First-principles data

* rhombohedral Sc$_{8}$As$_{3}$Te$_{4}$S [R$\bar{3}$m, #166], neutral point defect Te$_\text{As}$, 32 atoms per supercell: r²SCAN avg. 1NN radial relaxation around the defect (+ outward, − inward) 0.181 Å, maximum atomic displacement in the host lattice 0.194 Å
* Pb3SSe2 [P21/m], neutral Se vacancy (site 2 of 2), 24-atom cell: r²SCAN avg. 1NN radial relaxation around the defect (+ outward, − inward) -0.111 Å, maximum atomic displacement in the host lattice 0.300 Å
* tetragonal CuLaCa$_{2}$ [P4mm, #99], neutral point defect Cu$_\text{La}$, 32 atoms per supercell: PBEsol avg. 1NN radial relaxation around the defect (+ outward, − inward) -0.096 Å, maximum atomic displacement in the host lattice 0.335 Å
* tetragonal In$_{2}$PdRh [P4/mmm, #123], neutral point defect Pd$_\text{Rh}$, 32 atoms per supercell: r²SCAN avg. 1NN radial relaxation around the defect (+ outward, − inward) 0.021 Å, maximum atomic displacement in the host lattice 0.022 Å